Simulation summary

Task: estimate the MACE-MPA-0 (machine-learned potential) result for TiGe2O6 (C222).
Answer: volume per atom 18.0 Å³ per atom

Task: estimate the PBE+D3(BJ) result for ZrMo3S8 (Pmm2) (-2.4% biaxial strain in the (010) plane).
Answer: a-axis length 3.150 Å, unit-cell edge length b 12.05 Å, lattice constant c 5.499 Å, theoretical density 5.055 g cm⁻³, average nearest-neighbor distance 2.409 Å and shortest Zr–neighbor distance in the first coordination shell 2.477 Å

As measured, ZrO2 (phase not stated) has a band gap of 5.68 eV.
Q: What does HSE06@PBE give for ZrO2 (Pca21)?
A: The calculated Eg is 5.89 eV.

Task: estimate the DFT (r2SCAN) result for cooperite (platinous sulfide).
Answer: lowest optical phonon frequency at Γ (imaginary shown as negative) 107.8 1/cm

Task: estimate the DFT (r2SCAN) result for SnSi2 (I4/mmm) (remark: doubtful: it includes the strain energy of another functional's geometry).
Answer: relative energy vs. the P-3m1 polymorph 355.9 meV/atom

Task: estimate the SevenNet-l3i5+D3(BJ) (machine-learned potential) result for MoSSe (P-6m2).
Answer: volume per atom 18.5 Å³ per atom

Q: What does SevenNet-0+D3(BJ) (machine-learned potential) give for GaB5N6 (P-62m) (-1.6% biaxial strain in the (11-20) plane) (remark: doubtful: it relaxed to a cell whose proportions differ from the given one's by over 8%)?
A: The energy relative to the unstrained structure is 4.245 meV/atom and the mean biaxial stress (tension positive) is -4.182 GPa.

Q: What does DFT (PBE) give for TmMn6Sn4Ge2 (P6/mmm)?
A: The volume per atom is 16.5 Å³ per atom.

Task: estimate the DFT (PBEsol) result for Ta2MoVC4 (C2/m) (biaxially strained by +2% in the (001) plane).
Answer: density of states within about 0.2 eV of the Fermi energy 0.415 states/eV per atom, energy relative to the unstrained structure 16.08 meV/atom and mean biaxial stress (tension positive) 12.79 GPa

Task: estimate the DFT (PBE) result for ordered ZnHf0.5Zr0.5O3 (P4/mmm).
Answer: volume per atom 13.8 Å³ per atom

Task: estimate the DFT (PBEsol) result for antiperovskite Cr3GaN (Pm-3m) (-2.4% biaxial strain in the (001) plane).
Answer: volume per atom 10.4 Å³ per atom

Task: estimate the DFT (PBEsol) result for ordered PbSn2Se1.5Te1.5 (P2/m) (biaxially strained by -2.4% in the (001) plane).
Answer: volume per atom 28.7 Å³ per atom

Task: estimate the DFT (PBE) result for a 2D sheet of ZrSeTe.
Answer: calculated Eg 0.52 eV

Task: estimate the r2SCAN+rVV10 result for NbWSe3Te (P3m1).
Answer: volume per atom 22.7 Å³ per atom

Q: What does PET-OMat-S (machine-learned potential) give for Bi2RuFeO6 (R3)?
A: The bulk modulus is 104 GPa.

Q: What does DFT (r2SCAN) give for MnSi2O5 (C2/c) (spins ferromagnetic) (remark: doubtful: it includes the strain energy of another functional's geometry)?
A: The ΔHf is -2.69 eV/atom.